MoOI(a) → MoO(a) + I(a) on the Mo(111) facet by harmonic transition-state theory on r2SCAN+rVV10//rev-vdW-DF2 (remark: the same calculation in rev-vdW-DF2 missed its lab check on barriers) => log10 of the forward rate coefficient in s⁻¹ at 200 °C 6.0, log10 of the forward rate coefficient in s⁻¹ at 300 °C 7.1, log10 of the forward rate coefficient in s⁻¹ at 400 °C 7.9, log10 of the reverse rate constant in s⁻¹ at 300 °C, per site at unit coverages 6.5
Al(111) slab, initially bare, with H surface coverage of 21.8 atoms per square nanometre, reaction 1/2 H2(g) → H(surface), cell area 0.83 nm² by RPBE//r2SCAN+rVV10 (remark: r2SCAN+rVV10 missed its lab check; a rebuilt layer, which a real surface needn't reach) => average reaction energy from zero to this coverage 0.19 eV, average reaction energy from 14.5 per nm² to this coverage 0.17 eV
AlMe2(OiPr) adsorbed on α-cristobalite SiO2(101) with 2.4 OSiMe3 and 2.4 OH per nm², non-dissociative adsorption, θ = 0.61 nm⁻² by r2SCAN+rVV10 (remark: distant slab atoms move, so it may depend on the cell's size; one of several forms of this termination) => net atoms-in-molecules (Bader) charge on the adsorbate 0.06 e, adsorption-induced vacuum level shift 0.40 eV
bare Si(100) slab with p(2×2) dimer buckling, C atom (bonded to 3 H and C) of intact adsorbed BuSH, at a coverage of 0.85/nm² by PBEsol ΔSCF on r2SCAN+rVV10 geometries (remark: its lab check passed, but had no case like this) => C 1s XPS binding energy referred to the vacuum level of the surface before adsorption and calibrated to a single measured peak 289.69 eV
clean Cu(111), reaction AlH3(NMe3) → AlH2(NMe3)* + H* (AlH3(NMe3) = trihydrido(trimethylamine)aluminium), supercell area of 0.88 nm² by RPBE//r2SCAN+rVV10 (remark: not checked against measurements) => annealed-surface reaction energy, separated reactants to adsorbed products -0.62 eV
B20 cobalt monosilicide (P2$_1$3), point defect Y$_\text{Co}$ by r²SCAN (remark: not checked against measurements) => V$_{rel}$ 20.7 Å³, slope of the defect formation energy versus biaxial strain in the (001) plane (tensile positive) -393 meV/%, strain derivative of the defect formation energy under uniaxial tension along [100] -142 meV/%
zinc-blende GeSi, point defect Ta$_\text{i}$ by HSE06 (remark: a lower state may be missing; this method missed its lab check on levels) => no-phonon line energy for electron trapping by the defect in charge state +1 0.58 eV, E$_{rel}$ (e⁻ capture at q = +1) 0.13 eV, average vibrational quantum for electron capture by a centre of charge +1 26 meV, Huang–Rhys factor S (lower bound, electron capture, q = +1) 5.1, classical CC-diagram barrier to nonradiative electron trapping by a defect of charge +1 0.37 eV, peak emission energy E$_{em}$ for electron capture at charge +1 (if radiative) 0.45 eV
amorphous InGaZnO$_4$ generated with a cooling rate of 3 K/ps, In atom (bonded to 5 O at 2.04 to 2.40 Å), quenched, defect-free, sample ID 4 by r2SCAN with semicore states (remark: such values missed their lab check, which had only other elements; a learned potential made the glass) => ¹¹⁵In quadrupolar coupling constant C_Q -203 MHz
amorphous Al$_2$O$_3$ with 7.2 F atoms/nm², F atom (bonded to H, and to Al of the surface; donating an H bond to F) of intact adsorbed HF, at a coverage of 0.90/nm² by HSE06 ΔSCF on r2SCAN+rVV10 geometries (remark: its lab check passed, but had no case like this; one small patch, and a learned potential made the glass; the surface is metastable, as it has a lower form; at best metastable, as a reacted form is lower; a bond of the surface opens) => F 1s XPS binding energy referred to the vacuum level of the surface before adsorption and calibrated to a single measured peak 694.18 eV
gaseous Pt(PF3)3, name: tris(trifluorophosphine)platinum by ωB97M-V//ωB97X-D3(BJ) => contribution of platinum 5d atomic orbitals to the molecular orbital that loses an electron on vertical ionization 42 %, contribution of phosphorus 3p atomic orbitals to the molecular orbital that loses an electron on vertical ionization 21 %, contribution of phosphorus 3s atomic orbitals to the molecular orbital that loses an electron on vertical ionization 18 %, contribution of fluorine 2p atomic orbitals to the molecular orbital that loses an electron on vertical ionization 12 %, share of the vertical-ionization hole orbital not accounted for by the isolated atoms' occupied shells 6 %, r$_{rms}$ (ionized orbital, vertical ionization) 1.9 Å
interstitial-type H defect near the boundary of non-crystalline HfO$_2$ on non-crystalline InGa$_3$Zn$_2$O$_8$, d = 0.9 Å from interface 1 into a-InGa$_3$Zn$_2$O$_8$, bonding: 1 O (q = +1), 1 O (q = -1) by TASK (remark: one site in one model; shallow levels aren't counted) => stable defect charge from VBM to CBM of amorphous InGa$_3$Zn$_2$O$_8$ 1 e
NiAl(110) slab, initially bare, with Br surface coverage of 4.3 atoms per square nanometre, cell area 0.92 nm² by r2SCAN+rVV10 => Q$_{Bader}$ (mean, before modification) of surface Ni that ends up bonded to 1 added Br -1.81 e, ⟨q$_{Bader}$⟩ after modification, surface Ni coordinated by 1 added Br -1.55 e, d$_{bb}$(Ni–Al), mean over intact back bonds, before modification, surface Ni bonded to 1 added Br 2.448 Å, mean bond distance from surface Ni carrying 1 added Br to its back-bonded Al neighbours, intact bonds, after modification 2.459 Å
H$_2$O on fluorinated m-HfO$_2$($\bar{1}$11), surface F density 18.3 × 10¹⁴ cm⁻², non-dissociative adsorption, θ = 0.76 nm⁻² by r2SCAN+rVV10 (remark: the surface is metastable, as it has a lower form; a bond of the surface opens) => shortest O-Hf bond length between adsorbate and surface 2.27 Å, closest H···F hydrogen-bonding contact, adsorbate O-H as donor 1.68 Å, largest change in O-H bond length on adsorption 0.019 Å
gaseous AsH2(OMe)⁺, doublet, cation of: methoxyarsine by ωB97X-D3(BJ) => ZPVE 1.581 eV, ω$_{min}$ (harmonic) 104 cm^-1, highest ν$_{harm}$ 3203 cm^-1
Mo(cyclo[CCHCHCHCH]) adsorbed on Si-terminated hexagonal MoSi2(10-11) by r2SCAN+rVV10//rev-vdW-DF2 (remark: the same calculation in rev-vdW-DF2 missed its lab check) => formation energy with Mo(s), CH$_4$(g) and H$_2$(g) as reference states 5.17 eV
a-InGaZnO (In:Ga:Zn = 1:4:1), Ga atom (neighbours O at 1.80, 1.84 and 1.87 Å; nearest metal Ga at 2.94 Å; 1.86 Å from the defect) with the most spin in its sphere at an O vacancy (charge +1; the missing O was bonded to 1 In and 2 Ga; nearest metals Ga at 1.8 Å, Ga at 1.9 Å, In at 2.2 Å, Ga at 3.0 Å and Ga at 3.2 Å) by r²SCAN (remark: a learned potential made the glass; this form is never the stable one in HSE06) => site-projected s spin magnetisation (PAW sphere) 0.059 electrons, p-projected spin density integrated over the atomic PAW sphere 0.086 electrons, net spin of d character in the atom's projector augmented-wave sphere 0.014 electrons